Simulation summary

Task: estimate the rVV10 result for Ir4S3OCl4 in P3m1.
Answer: frequency of the lowest Γ-point optical mode (negative values denote imaginary frequencies) 93.56 cm^-1

Task: estimate the DFT (LDA) result for AuInTe2 in P1 (+1.6% equibiaxial strain in (001)).
Answer: energy relative to the unstrained structure 2.836 meV per atom and mean in-plane stress σ∥ (positive = tensile) 0.968 GPa

Q: What does DFT-PBEsol give for Ba3AsCl3 in Pm-3m?
A: The hole eff. mass (directional harmonic avg.) is 0.305 m₀, the polycrystalline shear modulus in the Voigt-Reuss-Hill approximation is 17.07 GPa, the VRH Young's modulus is 43.17 GPa, the c11 is 74.36 GPa and the c12 is 8.64 GPa.

Task: estimate the AM05 result for Hf2Mn in I4/mmm.
Answer: V/N 17 Å³/atom

Task: estimate the HSE12 result for BaSrZn2Si2 in P-3m1.
Answer: polycrystalline shear modulus in the Voigt-Reuss-Hill approximation 40.71 GPa, VRH Young's modulus 96.09 GPa, c11 123.8 GPa, c12 18.99 GPa, c13 25.28 GPa and c33 74.08 GPa

Q: What does DFT-r2SCAN give for LaBi2O4Br in P4/mmm (+0.8% uniaxial strain along [100])?
A: The V/N is 19 Å³/atom.

Task: estimate the DFT-r2SCAN result for Ca4Pd4ZnCd in C2/m.
Answer: calculated band gap Eg 0.0 eV

Task: estimate the PET-OMAD-S+D3(BJ) (machine-learned potential) result for BaTeBr in Immm.
Answer: V/N 35 Å³/atom

Q: What does DFT-HSE06 give for Zn2Cd2SSe2Te in Cm?
A: The average distance between Zn and its 4 nearest neighbours is 2.481 Å and the average distance between Cd and its 4 nearest neighbours is 2.692 Å.

Task: estimate the PET-OMat-S (machine-learned potential) result for Ta2Nb2Co4SiGe3 in I-42m.
Answer: polycrystalline shear modulus in the Voigt-Reuss-Hill approximation 93.73 GPa, VRH Young's modulus 241.1 GPa, highest Γ-point phonon frequency of the simulation cell 335.6 cm^-1, mixing energy relative to TaNbCo2Si2 and TaNbCo2Ge2 in the P-4m2 structure -0.952 meV per atom, VRH Poisson's ratio 0.286 and longitudinal sound speed in the polycrystalline material 5.814 km s⁻¹

Q: What does DFT-PBEsol give for GaAl3N2P2 in P3m1?
A: The polycrystalline shear modulus in the Voigt-Reuss-Hill approximation is 51.83 GPa, the VRH Young's modulus is 135.1 GPa, the c11 is 179.5 GPa, the c12 is 71.49 GPa, the c13 is 74.56 GPa and the c33 is 235.9 GPa.

Task: estimate the evGW@r2SCAN result for Rb6Au4BrCl in I4/mmm (in the Cs6Au4BrCl lattice).
Answer: calculated smallest direct gap 3.107 eV

Q: What does DFT-HSE06 give for ordered Mg0.5Cd0.5Se in P-4m2 (-0.75% equibiaxial strain in (100))?
A: The calculated band gap Eg is 2.4 eV.

Task: estimate the SevenNet-l3i5 (machine-learned potential) result for Zr2CAs in P63/mmc.
Answer: c44 96.30 GPa, VRH Poisson's ratio 0.288, longitudinal sound speed in the polycrystalline material 6.084 km s⁻¹, speed of sound (shear waves, polycrystal) 3.318 km s⁻¹ and θD from the mean sound velocity 432.5 K

Task: estimate the WC result for Ti3Rh3Ni2B in P-62m.
Answer: density of states within about 0.4 eV of the Fermi energy 0.525 states/eV per atom

Q: What does DFT-r2SCAN give for MoSi in P4/nmm?
A: The ρ(300 K) is 16 uOhm cm.